First-principles data

WMoGeSi3 [Cm], +3% uniaxial strain along [100] by MS2 → density of states within about 0.2 eV of the Fermi level 0.138 states/eV per atom
Ni3Cu3In2 [R-3m] by DFT-PBE → volume 13.7 Å³/atom
Sc6BN7 [C2/m] by DFT-PBEsol → mean distance from the B site to its 6 nearest neighbours 2.089 Å
KLaSn2O6 [P4/mmm] by DFT-PBEsol → mean electron effective mass 0.21 m_e
Ga2PAs [P3m1] by SevenNet-0 (machine-learned potential) (remark: without LO-TO splitting) → highest zone-center phonon frequency 334 cm-1
Mn3ZnN [Pm-3m] by DFT-PBEsol → density of states within about 0.2 eV of the Fermi level 0.789 states/eV per atom, spin polarisation near the Fermi level -16.53 %, largest spin moment on one atom 1.295 μB, Drude plasma energy (mean over directions) 4.083 eV, resistivity times mean free path, ρλ (mean over directions) 9.081 10⁻¹⁶ Ω m²; vs experimental value: ordered moment 1 μB (cubic, for Mn, 4.2 K, Mn II site)
NbReSi4 [C2/m], +0.8% biaxial strain in the (001) plane by PET-OMAD-S (machine-learned potential) → volume 13.7 Å³/atom
NaMnBi [P4/nmm], (110) in-plane biaxial strain of +1.5% by DFT (LDA) → net magnetic moment 0.00 μB/atom
GdTiFe11 [Imm2] by PBE+U → net magnetic moment 1.10 μB/atom; vs experimental value: GdTiFe11 (ThMn12 type, I4/mmm): saturation moment per atom 0.962 μB (293 K)
TaNbO5 [Pmn21] by DFT-PBE → formation energy -2.78 eV/atom
KZnLuH6 [P3m1] by DFT-PBEsol → lowest optical phonon at the zone centre (negative if imaginary) -634.3 cm⁻¹
Li4Br3Cl [Pm-3m], strained +1.12% in shear between [001] and [110] by DFT-PBEsol → hole mass (harmonic mean over directions) 0.937 m_e, energy relative to the unstrained cell 0.157 meV/atom, shear stress 0.233 GPa
HfSe2 (hafnium diselenide) [P-3m1], pressure: 2 GPa by rev-vdW-DF2 → calculated band gap 0.20 eV; vs experimental value: HfSe2 (P-3m1) at ambient pressure: band gap 1.1 eV
PdFePtNi [Pmmm] by DFT-PBE → density 12.66 g/cm³, mean distance to the nearest neighbour 2.656 Å, lattice constant a 3.664 Å, lattice constant b 3.847 Å, lattice constant c 3.871 Å, mean distance from the Pd site to its 12 nearest neighbours 2.683 Å
Ca2OsH6 [Fm-3m] by DFT-PBEsol → lowest optical phonon at the zone centre (negative if imaginary) 174.2 cm⁻¹
Ba2TiPbO6 [Fm-3m] by SevenNet-l3i5 (machine-learned potential) → shear modulus (Hill average) 76.77 GPa, Young's modulus (Hill average) 194.1 GPa, elastic constant C11 235.7 GPa, elastic constant C12 88.09 GPa, elastic constant C44 78.81 GPa, Poisson's ratio (Hill average) 0.264
Al4GaP4Sb [Cm] by DFT-PBE → hole mass (harmonic mean over directions) 0.350 m_e
Fe2Co3Pt3 [P-4m2] by DFT-PBE → density of states within about 0.2 eV of the Fermi level 0.800 states/eV per atom, spin polarisation near the Fermi level -58.52 %, largest spin moment on one atom 3.053 μB
LaYAl2O6 [R32], under uniaxial strain of -3% in the [0001] direction by DFT-PBE → lattice constant a 5.393 Å, lattice constant c 12.61 Å, density 5.925 g/cm³, mean distance to the nearest neighbour 1.996 Å, shortest distance from La to its first shell of neighbours 2.410 Å, longest distance from La to its first shell of neighbours 2.410 Å
In5AlP6 [Pm] by mBJ → mean electron effective mass 0.13 m_e
AlBNP [P-6m2] by DFT (LDA) → bulk modulus 82 GPa
Pb2MnCdO4 [P4/mmm] by vdW-DF-C09 → calculated band gap 0.00 eV
NiPdSi2 [P21], at 4 GPa by PET-OMat-S (machine-learned potential) → volume 12.7 Å³/atom
GaTe (gallium telluride), 2D slab, at the lattice parameters of GaSe by HSEsol → electron affinity 3.41 eV
zinc-blende GaN [F-43m], +1.5% biaxial strain in the (001) plane by r2SCAN+D4 → lowest optical phonon at the zone centre (negative if imaginary) 536.3 cm⁻¹, mean electronic relative permittivity 5.527, long-wavelength refractive index (mean over directions) 2.351; vs experimental value: unstrained GaN (zinc blende, F-43m): electronic permittivity 5.35 (single crystal, 300 K), refractive index 2.3 (infrared)
SnSiO4 [Cmmm], under uniaxial strain of +0.5% in the [100] direction by DFT-PBE (remark: without LO-TO splitting) → highest zone-center phonon frequency 798 cm-1
γ′-tetranickel nitride, (110) in-plane biaxial strain of -0.5% by DFT (LDA) → density of states within about 0.2 eV of the Fermi level 1.543 states/eV per atom, spin polarisation near the Fermi level -31.82 %, largest spin moment on one atom 0.555 μB, energy relative to the unstrained cell 0.509 meV/atom, mean in-plane stress, positive in tension -1.538 GPa
In6CrO12 [R-3] by HSEsol → calculated smallest direct gap 1.831 eV
CoPt3GeSi3 [Pm] by PET-OMat-S (machine-learned potential) → formation energy -0.58 eV/atom
InGa3N4 [P-4m2] by DFT-PBEsol → elastic constant C33 244.8 GPa, elastic constant C44 121.3 GPa, Poisson's ratio (Hill average) 0.283, Vickers hardness (empirical estimate) 13.22 GPa, longitudinal speed of sound in a polycrystal 6.715 km/s, transverse speed of sound in a polycrystal 3.697 km/s
SrMnGa4O8 [Imm2] by DFT-r2SCAN → net magnetic moment 0.36 μB/atom
Cd5S3Se2 [R3m], pressure: 8 GPa by DFT-PBEsol → mean electron effective mass 0.10 m_e